Simulation summary

Task: estimate the RPBE//r²SCAN+rVV10 result for the reaction Ni(OCH3)* + Cl* + CH3OH(g) → Ni(OCH3)2* + HCl(g) at a top Ni atom (originally bonded to 5 Cl) on NiCl$_2$(10$\bar{1}$4) (periodic surface cell, 1.44 nm² in area) (remark: not checked against measurements).
Answer: reaction energy of the ligand's uptake 0.74 eV

Task: estimate the ωB97M-V/C-PCM//B3LYP-D4 result for cleavage of the Hf–O bond of HfF$_3$–OSi(OH)$_3$, a molecular model of hafnium silicate, by H$_2$O$_2$ in aqueous solution with retention of the O–O linkage (pathway with the entering group first bound to the metal, at 1 M etchant with 3 more explicit waters) (remark: this method missed its lab check; the metal has fewer neighbors than in many solids, so may react far more easily than its film; the metal may hold too few waters; ωB97M-V's barriers on metals are below measured ones; forms with a further bridge, which can be much lower, were left out).
Answer: Gibbs energy barrier at 25 °C (largest rise from the reactants or any minimum reached first) 73.4 kJ/mol and log10 of the Eyring rate per bond in s⁻¹ (25 °C, 1 mol/L of etchant) -0.1

Q: What does transition-state theory on rev-vdW-DF2//r²SCAN+rVV10 give for the reaction SiMe3Cl → SiMe3* + Cl* (SiMe3Cl = chlorotrimethylsilane) on clean (0001) facet of Ru (1.01 nm² supercell, gas pressure 10 Pa) (remark: this method missed its lab check on sticking probabilities; with estimated vibrations)?
A: The log10 of the rate constant of the reaction from the adsorbed state in s⁻¹ (250 °C) is 6.8.

Task: estimate the r²SCAN+rVV10 result for tricarbonyl(trimethylenemethane)ruthenium adsorbed on a full inhibitor layer of butanethiol (bound by BuSH → C4H9S* + ½ H2; 5.9 per nm²) on clean (110) facet of Mo (1.54 nm² of surface per supercell).
Answer: shortest distance from the molecule's O to an inhibitor's H 2.59 Å, height of the precursor's Ru above the undisturbed layer's top heavy atom 3.7 Å and net Bader charge of the adsorbed molecule -0.01 e

Q: What does ωB97X-D3(BJ) give for gaseous SiH2F(NsBu2)⁺ (doublet, cation of: (di-sec-butylamino)fluorosilane)?
A: The H-Si-H angle is 115 degrees, the smallest H-Si-N angle is 106 degrees and the largest H-Si-N angle is 108 degrees.

Task: estimate the LAK result for α-ZrSi (Pnma) (r2SCAN structure, axes b < c < a).
Answer: mean Fermi velocity 5.30 ×10⁵ m/s

Q: What does rev-vdW-DF2 give for CHCNCH adsorbed on Ir(111)?
A: The net Bader charge on the adsorbate is -0.39 e, the work function change on adsorption (one adsorbate per 1.03 nm²) is -0.18 eV and the highest harmonic wavenumber of the adsorbate is 3036 cm-1.

Task: estimate the HSE06 on r²SCAN geometries result for an O atom (bonded to 1 In, 1 Ga and 1 Zn; 2.98 Å from the defect) at an O vacancy holding two H (charge +2; as one H on metal and a hydroxyl; the missing O was bonded to 3 In; nearest metals In at 1.8 Å, In at 2.5 Å, In at 2.7 Å, Zn at 3.3 Å and In at 3.5 Å) in amorphous mixed oxide of indium, gallium and zinc in the atomic proportions 3:1:1 (remark: such values missed their lab check; a learned potential made the glass).
Answer: quadrupole coupling C_Q of ¹⁷O 3.33 MHz

Q: What does HSE06 hybrid DFT give for polar orthorhombic (Pca21) ZrO2 with Se on 6.25% of the anion sites (stress-free, Zr32O60Se4 cell, single domain, axis 1 the long one and 3 along the polarization as counted from fluorite) (remark: not checked against measurements)?
A: The piezoelectric constant e33 is -2.08 C/m², the piezoelectric constant e31 is -2.12 C/m², the piezoelectric constant e32 is -1.51 C/m², the piezoelectric constant e15 is -0.30 C/m² and the piezoelectric constant e24 is 0.22 C/m².

Q: What does harmonic transition-state theory on r²SCAN+rVV10//rev-vdW-DF2 give for CH$_3$NH$_2$(ads) → CH$_3$NH(ads) + H(ads) on Si-terminated NiSi$_2$(111) (remark: the same calculation in rev-vdW-DF2 missed its lab check on barriers)?
A: The log10 of the forward rate constant in s⁻¹ (200 °C) is 3.4, the log10 of the forward rate constant in s⁻¹ (300 °C) is 5.0, the log10 of the forward rate constant in s⁻¹ (400 °C) is 6.1, the log10 of the backward rate constant in s⁻¹ (300 °C, per site at unit coverages) is 1.1 and the log10 of the reaction probability per collision from the gas (300 °C) is -1.2.

Task: estimate the optB88-vdW//rev-vdW-DF2 result for the CCHCHCHC adsorbate on a Ni/Si-terminated NiSi(010) slab (bulk axes b < a < c) (remark: the same calculation in rev-vdW-DF2 missed its lab check; the surface itself rearranges).
Answer: formation energy (against CH4(g) and H2(g)) 5.85 eV

Task: estimate the PBE0-D3(BJ)//ωB97X-D3(BJ) result for the gas-phase dissociative electron attachment e⁻ + Hf(NH2)(NMe2)2 → Hf(NH2)(NMe2)⁻ + NMe2 (remark: not checked against measurements).
Answer: thermochemical threshold energy at 0 K 3.64 eV

Task: estimate the HSE06 on r²SCAN+rVV10 geometries result for the 180° domain wall on the (10$\bar{1}$0) plane in wurtzite GaN (zigzag 180° wall with IDB* atomic structure, +3% biaxial strain ⊥ P$_s$) (remark: not checked against measurements; small changes of the gap are unreliable).
Answer: calculated band gap (of a single domain, on the supercell's k-mesh) 2.80 eV, calculated band gap (with the walls, on the supercell's k-mesh) 2.77 eV, valence band edge relative to a single domain's 0.04 eV and conduction band edge relative to a single domain's 0.00 eV

Task: estimate the r2SCAN meta-GGA result for an O atom (bonded to 4 Zn; 2.56 Å from the defect) at an O vacancy holding one H (charge +1; as H on metal; the missing O was bonded to 1 In, 1 Ga and 2 Zn; nearest metals Zn at 1.6 Å, In at 2.0 Å, Ga at 2.5 Å, Zn at 3.1 Å and Zn at 3.3 Å) in amorphous mixed oxide of indium, gallium and zinc in the atomic proportions 1:1:2 (remark: such values missed their lab check; a learned potential made the glass; includes a lasting rearrangement of the glass).
Answer: quadrupole coupling C_Q of ¹⁷O -1.90 MHz and field-gradient asymmetry η 0.75

Q: What does r²SCAN+rVV10 give for polar orthorhombic (Pca21) ZrO2 with Si on 6.25% of the cation sites and Ce on 6.25% of the cation sites (stress-free, one quasi-random Zr28Si2Ce2O64 cell, single domain, axis 1 the long one and 3 along the polarization as counted from fluorite) (remark: not checked against measurements)?
A: The piezoelectric constant e33 is -2.09 C/m², the piezoelectric constant e31 is -2.06 C/m², the piezoelectric constant e32 is -2.24 C/m², the piezoelectric constant e15 is -0.33 C/m² and the piezoelectric constant e24 is 1.00 C/m².

Q: What does RPBE//rev-vdW-DF2 give for the reaction Rh(cyclo[CH2CHCHCHCHCH])(MeCp)* → Rh(MeCp)* + cyclo[CH2CHCHCHCHCH]* on Rh(211) (remark: this method puts whole depositions too far uphill; a bond is so stretched that an adsorbate may be little more than its pieces)?
A: The reaction energy (each species adsorbed separately) is -0.58 eV.